DFT results

crystal	case	functional	remark	adsorption-induced vacuum level shift ΔE$_{vac}$ (relative to the surface without adsorbate) [eV]
amorphous SiO2 with 4.1 Si-CH3 per nm²	intact adsorbed (3-aminopropyl)triethoxysilane, coverage 0.69 per nm²	r²SCAN on r²SCAN+rVV10 geometries	one small patch, and a learned potential made the glass	-0.23
hydroxylated monoclinic HfO$_2$($\bar{1}$11) surface (2.3 terminal OH/nm², 2.3 bridging OH/nm²)	intact adsorbed SiH(NMe2)3, coverage 0.76 × 10¹⁴ cm⁻²	r²SCAN on r²SCAN+rVV10 geometries	-	-0.66
H/Si(111) (1 ML, one H on each top Si)	reacted Cl2 (split into 2 × Cl (on Si)), coverage 0.87 × 10¹⁴ cm⁻²	r²SCAN on r²SCAN+rVV10 geometries	other products may be lower	0.33
pristine surface of amorphous InGaZnO$_4$	reacted Si2Cl6 (split into Cl5Si2 (on O and Zn) and Cl (on Ga)), coverage 0.86 × 10¹⁴ cm⁻²	r²SCAN on r²SCAN+rVV10 geometries	one small patch, and a learned potential made the glass; other products may be lower	-0.17
($\bar{1}$11)-oriented monoclinic ZrO$_2$ after surface hydroxylation (4.5 × 10¹⁴ OH/cm² in bridging sites)	intact adsorbed SiMe3Cl, coverage 0.75 × 10¹⁴ cm⁻²	r²SCAN on r²SCAN+rVV10 geometries	at best metastable, as a reacted form is lower	-0.55
MgO(100) (clean surface)	reacted SiMe3Cl (split into C3H9Si (on O) and Cl (on Mg)), coverage 0.71 × 10¹⁴ cm⁻²	r²SCAN on r²SCAN+rVV10 geometries	other products may be lower	0.74
AlN(10$\bar{1}$0) (clean surface)	reacted SiH4 (split into SiH3 (on N) and H (on Al)), coverage 1.08 × 10¹⁴ cm⁻²	r²SCAN on r²SCAN+rVV10 geometries	other products may be lower	0.11
(0001) face of beta-Si$_3$N$_4$ bearing 6.0 NH$_2$ and 6.0 NH species per square nanometre	adsorbed product of the step N-Zr(C5H5)(NMe2)2* + NH3 → N-Zr(C5H5)(NH2)(NMe2)* + HNMe2 (earlier: ZrCp(NMe2)3 binds at N-H and loses NMe2 as HNMe2), coverage 0.67 × 10¹⁴ cm⁻²	r²SCAN on r²SCAN+rVV10 geometries	the product may have lower forms	0.23
clean Ge(100)-p(2×2) with buckled dimers	reacted SiH2Cl2 (split into ClH2Si (on Ge) and Cl (on Ge)), coverage 0.78 × 10¹⁴ cm⁻²	r²SCAN on r²SCAN+rVV10 geometries	other products may be lower	0.22
bare anatase TiO2(101)	reacted MoF6 (split into F5Mo (on O and Ti) and F (on Ti)), coverage 0.86 per nm²	r²SCAN on r²SCAN+rVV10 geometries	other products may be lower	0.63
(010)-oriented β-Ga$_2$O$_3$ with a hydroxylated surface (terminal OH: 5.8 × 10¹⁴ cm⁻², bridging OH: 5.8 × 10¹⁴ cm⁻²)	adsorbed product of the step O-H* + SiMe3(NMe2) → O-SiMe3* + HNMe2, coverage 0.73 × 10¹⁴ cm⁻²	r²SCAN on r²SCAN+rVV10 geometries	the product may have lower forms	0.04
amorphous Al$_2$O$_3$ surface with OH at an areal density of 7.2 nm⁻²	intact adsorbed Si2Cl6, coverage 0.90 × 10¹⁴ cm⁻²	r²SCAN on r²SCAN+rVV10 geometries	one small patch, and a learned potential made the glass; the surface is metastable, as it has a lower form; a bond of the surface opens	0.85